r2SCAN ΔSCF on r2SCAN+rVV10 geometries run on fluorinated m-HfO₂(-111) at a coverage of 18.3 F atoms nm⁻², O atom (bonded to Ru; one of 3 alike) of intact adsorbed RuO4, θ = 0.76 nm⁻² (remark: its lab check passed, but had no case like this; the surface is metastable, as it has a lower form; a bond of the surface opens) finished: initial-state part of the O 1s shift (relative to the substrate's own line) = 1.77 eV
r2SCAN ΔSCF on r2SCAN+rVV10 geometries run on bare amorphous InGaZnO₄ substrate, surface O atom (bonded to O and 2 Ga; 2.4 Å below the adsorbate-free surface's top heavy atom; one of 2 alike) beside reacted XeF2 (split into Xe (on Zn) and 2 × F (on Ga)), θ = 0.86 nm⁻² (remark: its lab check passed, but had no case like this; one small patch, and a learned potential made the glass; other products may be lower) finished: initial-state part of the O 1s shift (relative to the substrate's own line) = 1.93 eV
r2SCAN ΔSCF on r2SCAN+rVV10 geometries run on fluorinated α-Al2O3(0001), with 15.3 bridging F per nm², O atom (bonded to F and 2 Al of the surface) of reacted atomic O (turned into FO (with F from the slab, on Al)), coverage 0.73 per nm² (remark: not checked against measurements; other products may be lower) finished: initial-state part of the O 1s shift (relative to O bonded to 2 H in gaseous H2O) = 3.32 eV
r2SCAN ΔSCF on r2SCAN+rVV10 geometries run on dehydrated amorphous SiO₂ surface exposing strained silicon atoms and bearing 1.4 free OH groups per square nanometer, O atom (bonded to O and Si of the surface) of adsorbed atomic O, θ = 0.69 nm⁻² (remark: not checked against measurements; one small patch, and a learned potential made the glass; the surface is metastable, as it has a lower form; a bond of the surface opens) finished: initial-state part of the O 1s shift (relative to O bonded to 2 H in gaseous H2O) = 2.33 eV
r2SCAN ΔSCF on r2SCAN+rVV10 geometries run on (2×1)-reconstructed Si(100) surface with one Si–OH and one Si–H per dimer, all Si–OH on the same side of the row, O atom (in MoO2; bonded to Mo; one of 2 alike) of the adsorbed product of the step O-H* + O-MoO2Cl* → (O)2MoO2* + HCl (earlier: MoO2Cl2 binds at O-H and loses Cl as HCl), θ = 0.85 nm⁻² (remark: not checked against measurements; the product may have lower forms) finished: initial-state part of the O 1s shift (relative to O bonded to Mo in gaseous MoO2Cl2) = -1.42 eV